First-principles data

Compound, System, Functional, Remark, Result
a-HfO2 with F coverage of 6.7 nm⁻², "F atom (bonded to Xe) of intact adsorbed XeF2, surface coverage 0.84 nm⁻²", r2SCAN on r2SCAN+rVV10 geometries, "one small patch, and a learned potential made the glass; the surface is metastable, as it has a lower form; at best metastable, as a reacted form is lower", ground-state q_Bader(F) -0.55 e
reaction Ru(CH3)Cp(CO)2* → RuCp(CO)2* + CH3* on Ru(0001) precovered with 6.3 CH3 per nm², supercell area of 1.59 nm², harmonic transition-state theory on r2SCAN+rVV10//rev-vdW-DF2, "the same calculation in rev-vdW-DF2 missed its lab check on clean surfaces' barriers; the layer rearranges into a higher form than its reference, and a lower one may exist; the search may have missed a lower arrangement of the layer; any barrier to entering the layer is left out; may be too fast, as any rise to the separated fragments isn't counted", "log₁₀ of the reaction probability per gas-surface collision at 300 °C, without blocking by the layer -0.4"
OH-terminated α-cristobalite SiO2(101) with 4.9 OH nm⁻² as single silanols, "reaction O-H* + BF3 → O-BF2* + HF (first ligand exchange), cell area 1.63 nm²", transition-state theory on HSE06-D3(BJ)//r2SCAN+rVV10, r2SCAN+rVV10 missed its lab check on barriers, log10(r/s⁻¹) per free site from the gas at 1 Torr and 100 °C -0.7; log10(r/s⁻¹) per free site from the gas at 1 Torr and 200 °C -0.5; log10(r/s⁻¹) per free site from the gas at 1 Torr and 300 °C -0.3; log10(r/s⁻¹) per free site from the gas at 1 Torr and 400 °C -0.2; base-10 logarithm of the forward reaction rate constant (s⁻¹) from the adsorbed complex at 100 °C 3.2; base-10 logarithm of the forward reaction rate constant (s⁻¹) from the adsorbed complex at 200 °C 5.0
reaction RhCp(CO)2* → RhCp(CO)* + CO* on Rh(100), -, RPBE//rev-vdW-DF2, "an adsorbate's ring lies on the surface, and has nearly left its metal", "E_TS − E_IS, with the adsorbed reactant as initial state 0.15 eV"
amorphous indium-zinc oxide (2:1 In:Zn), "24 Zn atoms, non-defective cell, melt-quench realization 3", r²SCAN, not checked against measurements; a learned potential made the glass, SD over atoms of the Zn 1s chemical shift (initial state) 0.32 eV; lowest initial-state Zn 1s BE shift relative to the site average -0.47 eV; highest initial-state Zn 1s core-level shift (CLS) with respect to the atoms' mean binding energy 0.62 eV
"Si(100)-(2×1), with one H on each dimer atom", "etch step (*Si)2(*SiH)SiH + H(g) → (*Si)(*SiH)SiH2 + *Si• (H• breaking the Si-Si back bond; biaxially strained by +2%), 1.23 nm² cell", r2SCAN+rVV10, -, "r(Si–H) (newly formed bond, product) 1.50 Å"
alpha-Al2O3, "lanthanum incorporated on the aluminum sublattice next to an oxygen vacancy (La_Al–V_O), charge -1, spin 1/2, about C1 symmetry, nucleus: Al with 5 O at 1.87 to 2.06 Å, 2.96 Å from the atom with the most spin", DD-PBE0 on HSE06 geometries, -, e²qQ/h of ²⁷Al -9.49 MHz; spin density integrated over the atom's Voronoi cell 0.008 electrons
clean Ta(110) surface, "B atom (in BH2; bonded to 2 H, and to 4 Ta of the surface) of the adsorbed product of the step BH3 → BH2* + H*, surface coverage 0.81 nm⁻²", RPBE ΔSCF on r2SCAN+rVV10 geometries, not checked against measurements; the product may have lower forms, B 1s BE shift from B with 3 bonded H neighbors in BH3 vapor (WF of the adsorbate-free surface added) -5.49 eV
cubic diamond (C), "substitutional platinum (Pt_C), charge -2, spin 1, about C3v symmetry, nucleus: C with 3 C at 1.47 to 1.50 Å and 1 Pt at 1.89 Å, 1.89 Å from the atom with the most spin, mean of 3 alike", r2SCAN on HSE06 geometries, the ground state is unsure; in a test radical the isotropic part was over 25% off the all-electron value, "¹³C isotropic hyperfine parameter a_iso 19.3 MHz; dipolar part of the ¹³C hyperfine interaction, (A∥ − A_iso)/2 14.4 MHz"